First-principles data

Calculations on tetragonal Ca2Li2STeF2 in P4mm, #99 with rev-vdW-DF2 yield a Voigt–Reuss–Hill shear modulus of 28.79 GPa, an aggregate Young's modulus Y (VRH) of 72.70 GPa, an elastic stiffness c11 of 110.2 GPa, an elastic stiffness c12 of 17.09 GPa and an elastic stiffness c13 of 31.39 GPa.
With MACE-MPA-0 (machine-learned potential), we obtain for tetragonal Cr2FePtNi2 in P4mm, #99 a Voigt–Reuss–Hill shear modulus of 89.76 GPa, an aggregate Young's modulus Y (VRH) of 228.9 GPa, an elastic stiffness c11 of 291.3 GPa, an elastic stiffness c12 of 50.25 GPa, an elastic stiffness c13 of 145.5 GPa and an elastic stiffness c33 of 286.6 GPa.
Calculations on monoclinic Nb4Ru5Pt in C2/m, #12 with PET-MAD-S 1.6 (machine-learned potential) yield a Voigt–Reuss–Hill shear modulus of 99.12 GPa, an aggregate Young's modulus Y (VRH) of 258.1 GPa, a Poisson's ratio νH in the Hill approximation of 0.302, a vL (polycrystal) of 5.525 km/s, a polycrystalline transverse sound velocity of 2.943 km/s and a θD from the mean sound velocity of 392.1 K.
With PET-OMat-S (machine-learned potential), we obtain for trigonal Be4Zn2Se5Te in P3m1, #156 a Voigt–Reuss–Hill shear modulus of 37.59 GPa, an aggregate Young's modulus Y (VRH) of 93.78 GPa, an elastic stiffness c11 of 110.8 GPa, an elastic stiffness c12 of 37.18 GPa, an elastic stiffness c13 of 29.28 GPa and an elastic stiffness c33 of 145.6 GPa.
With MACE-MPA-0 (machine-learned potential), we obtain for orthorhombic GdCoGa2 in Cmmm, #65 a Voigt–Reuss–Hill shear modulus of 39.92 GPa, an aggregate Young's modulus Y (VRH) of 103.4 GPa, a Poisson's ratio νH in the Hill approximation of 0.295, a vL (polycrystal) of 4.137 km/s, a polycrystalline transverse sound velocity of 2.229 km/s and a θD from the mean sound velocity of 280.8 K.
With PET-OMat-S (machine-learned potential), we obtain for Nb2TaC2 in C2/c a Voigt–Reuss–Hill shear modulus of 135.9 GPa, an aggregate Young's modulus Y (VRH) of 340.3 GPa, a Poisson's ratio νH in the Hill approximation of 0.252, a vL (polycrystal) of 6.474 km/s, a polycrystalline transverse sound velocity of 3.729 km/s and a θD from the mean sound velocity of 520.6 K.
With DFT-PBEsol, we obtain for trigonal Ta4Mo2C3 in P3m1, #156 a Voigt–Reuss–Hill shear modulus of 149.9 GPa, an aggregate Young's modulus Y (VRH) of 380.5 GPa, an elastic stiffness c11 of 503.5 GPa, an elastic stiffness c12 of 154.6 GPa, an elastic stiffness c13 of 163.0 GPa and an elastic stiffness c33 of 505.8 GPa.
With PET-MAD-S 1.6 (machine-learned potential), we obtain for trigonal Be2Zn2S3Se in P3m1, #156 a Voigt–Reuss–Hill shear modulus of 43.35 GPa, an aggregate Young's modulus Y (VRH) of 109.8 GPa, an elastic stiffness c11 of 133.6 GPa, an elastic stiffness c12 of 52.19 GPa, an elastic stiffness c13 of 40.45 GPa and an elastic stiffness c33 of 171.8 GPa.
With DFT-PBEsol, we obtain for hexagonal Li2S (lithium sulfide) in P63/mmc, #194 a Voigt–Reuss–Hill shear modulus of 24.93 GPa, an aggregate Young's modulus Y (VRH) of 62.09 GPa, a total-energy difference E − E_Fm-3m of 177.2 meV atom⁻¹, a Poisson's ratio νH in the Hill approximation of 0.245 and a vL (polycrystal) of 6.669 km/s.
With DFT (r2SCAN), we obtain for rhombohedral TlUF6 in R-3, #148 (remark: doubtful) a Voigt–Reuss–Hill shear modulus of 9.59 GPa, an aggregate Young's modulus Y (VRH) of 24.94 GPa, an elastic stiffness c11 of 46.70 GPa, an elastic stiffness c12 of 16.64 GPa, an elastic stiffness c13 of 6.50 GPa and an elastic stiffness c33 of 38.06 GPa.
With PET-OMat-S (machine-learned potential), we obtain for rhombohedral LiAg2MoO3F3 in R3, #146 a Voigt–Reuss–Hill shear modulus of 6.18 GPa, an aggregate Young's modulus Y (VRH) of 17.90 GPa, an elastic stiffness c11 of 71.09 GPa, an elastic stiffness c12 of 41.03 GPa, an elastic stiffness c13 of 50.09 GPa and an elastic stiffness c33 of 92.83 GPa.
Calculations on monoclinic BeSnPAs in Cc, #9 with DFT-PBEsol yield a Voigt–Reuss–Hill shear modulus of 46.87 GPa, an aggregate Young's modulus Y (VRH) of 115.7 GPa, a Poisson's ratio νH in the Hill approximation of 0.234, a vL (polycrystal) of 5.361 km/s and a polycrystalline transverse sound velocity of 3.160 km/s.
Calculations on tetragonal Cs3NbO4 in I-42m, #121 with SevenNet-l3i5 (machine-learned potential) yield a Voigt–Reuss–Hill shear modulus of 7.10 GPa, an aggregate Young's modulus Y (VRH) of 19.69 GPa, an elastic stiffness c11 of 37.86 GPa, an elastic stiffness c12 of 25.16 GPa, an elastic stiffness c13 of 23.26 GPa and an elastic stiffness c33 of 42.83 GPa.
Calculations on SnS2 in R-3m (on the lattice of SnSe2) with rev-vdW-DF2 yield a Voigt–Reuss–Hill shear modulus of 11.68 GPa, an aggregate Young's modulus Y (VRH) of 26.52 GPa, an elastic stiffness c11 of 74.89 GPa, an elastic stiffness c12 of 14.86 GPa and an elastic stiffness c13 of 0.27 GPa.
With rev-vdW-DF2, we obtain for KSbI4 in C2/m a Voigt–Reuss–Hill shear modulus of 6.27 GPa, an aggregate Young's modulus Y (VRH) of 15.98 GPa and a Poisson's ratio νH in the Hill approximation of 0.274.
Calculations on trigonal BaFePtO6 in P-31c, #163 with MACE-MPA-0 (machine-learned potential) yield a Voigt–Reuss–Hill shear modulus of 30.00 GPa, an aggregate Young's modulus Y (VRH) of 78.99 GPa, an elastic stiffness c11 of 113.0 GPa, an elastic stiffness c12 of 46.45 GPa, an elastic stiffness c13 of 49.95 GPa and an elastic stiffness c33 of 128.2 GPa.
With PET-MAD-S 1.6 (machine-learned potential), we obtain for SnCd3SeTe3 in Amm2 a Voigt–Reuss–Hill shear modulus of 12.33 GPa, an aggregate Young's modulus Y (VRH) of 32.95 GPa, a Poisson's ratio νH in the Hill approximation of 0.336, a vL (polycrystal) of 2.939 km/s, a polycrystalline transverse sound velocity of 1.460 km/s and a θD from the mean sound velocity of 152.2 K.
Calculations on 1T-Sc2CCl2 in P-3m1, #164 with DFT (LDA) yield a Voigt–Reuss–Hill shear modulus of 29.46 GPa, an aggregate Young's modulus Y (VRH) of 74.17 GPa, an elastic stiffness c11 of 189.3 GPa, an elastic stiffness c12 of 45.47 GPa and an elastic stiffness c13 of 12.52 GPa.
Calculations on rhombohedral Cd5Hg2S7 in R3m, #160 with Stillinger-Weber (force field) yield a Voigt–Reuss–Hill shear modulus of 36.00 GPa, an aggregate Young's modulus Y (VRH) of 90.75 GPa, an elastic stiffness c11 of 114.3 GPa, an elastic stiffness c12 of 38.72 GPa, an elastic stiffness c13 of 35.84 GPa and an elastic stiffness c33 of 118.7 GPa.
Calculations on rhombohedral ScInS2 in R-3m, #166 with PET-MAD-S 1.6 (machine-learned potential) yield a Voigt–Reuss–Hill shear modulus of 28.11 GPa, an aggregate Young's modulus Y (VRH) of 71.09 GPa, an elastic stiffness c11 of 94.98 GPa, an elastic stiffness c12 of 24.49 GPa, an elastic stiffness c13 of 28.85 GPa and an elastic stiffness c33 of 99.11 GPa.
Calculations on Nb4GaO8 in F-43m with MACE-MPA-0 (machine-learned potential) yield a Voigt–Reuss–Hill shear modulus of 58.31 GPa, an aggregate Young's modulus Y (VRH) of 156.9 GPa, an elastic stiffness c11 of 250.1 GPa, an elastic stiffness c12 of 128.7 GPa, an elastic stiffness c44 of 56.75 GPa and a Poisson's ratio νH in the Hill approximation of 0.345.
Calculations on tetragonal KLaHf2O6 in P4/mmm, #123 with MACE-MPA-0 (machine-learned potential) yield a Voigt–Reuss–Hill shear modulus of 89.50 GPa, an aggregate Young's modulus Y (VRH) of 228.9 GPa, an elastic stiffness c11 of 311.1 GPa, an elastic stiffness c12 of 84.90 GPa, an elastic stiffness c13 of 105.3 GPa and an elastic stiffness c33 of 342.9 GPa.
With DFT-PBEsol, we obtain for orthorhombic In3Al2Sb4As in Imm2, #44 a Voigt–Reuss–Hill shear modulus of 24.45 GPa, an aggregate Young's modulus Y (VRH) of 62.91 GPa, a Poisson's ratio νH in the Hill approximation of 0.286, an estimated Vickers hardness (empirical correlation) of 3.693 GPa and a vL (polycrystal) of 3.984 km/s.
Calculations on Cd3Zn3S2Se4 in P3m1 with Stillinger-Weber (force field) yield a Voigt–Reuss–Hill shear modulus of 34.21 GPa, an aggregate Young's modulus Y (VRH) of 87.43 GPa, an elastic stiffness c11 of 116.0 GPa, an elastic stiffness c12 of 44.76 GPa, an elastic stiffness c13 of 38.53 GPa and an elastic stiffness c33 of 115.2 GPa.